Calculated properties

r2SCAN gives rhombohedral Li8PtO6 (R-3) a rms displacement along one axis at 0 K (Li) of 0.080 Å, a rms displacement along one axis at 0 K (Pt) of 0.025 Å and a rms displacement along one axis at 0 K (O) of 0.055 Å.
r2SCAN+U gives YMn2O5 (Pbam) a rms displacement along one axis at 0 K (Y) of 0.034 Å, a rms displacement along one axis at 0 K (Mn) of 0.035 Å and a rms displacement along one axis at 0 K (O) of 0.052 Å.
r2SCAN gives orthorhombic PbLa3VO8 (Cmcm) a rms displacement along one axis at 0 K (Pb) of 0.033 Å, a rms displacement along one axis at 0 K (La) of 0.033 Å, a rms displacement along one axis at 0 K (V) of 0.040 Å and a rms displacement along one axis at 0 K (O) of 0.062 Å.
r2SCAN gives trigonal SrCrTeO6 (P-31c) a rms displacement along one axis at 0 K (Sr) of 0.042 Å, a rms displacement along one axis at 0 K (Cr) of 0.038 Å, a rms displacement along one axis at 0 K (Te) of 0.031 Å and a rms displacement along one axis at 0 K (O) of 0.057 Å.
r2SCAN predicts that tetragonal Sr4Cu2Fe3O8Se2 (I4/mmm) has a rms displacement along one axis at 0 K (Sr) of 0.041 Å, a rms displacement along one axis at 0 K (Cu) of 0.053 Å, a rms displacement along one axis at 0 K (Fe) of 0.038 Å, a rms displacement along one axis at 0 K (O) of 0.062 Å and a rms displacement along one axis at 0 K (Se) of 0.043 Å.
r2SCAN gives tetragonal CrNbN (P4/nmm) a rms displacement along one axis at 0 K (Cr) of 0.037 Å, a rms displacement along one axis at 0 K (Nb) of 0.031 Å and a rms displacement along one axis at 0 K (N) of 0.049 Å.
r2SCAN+rVV10 predicts that Cs6PbS4 (P63mc) has a rms displacement along one axis at 0 K (Cs) of 0.053 Å, a rms displacement along one axis at 0 K (Pb) of 0.040 Å and a rms displacement along one axis at 0 K (S) of 0.069 Å.
r2SCAN predicts that tetragonal CuRh2O4 has a rms displacement along one axis at 0 K (Cu) of 0.047 Å, a rms displacement along one axis at 0 K (Rh) of 0.030 Å and a rms displacement along one axis at 0 K (O) of 0.051 Å.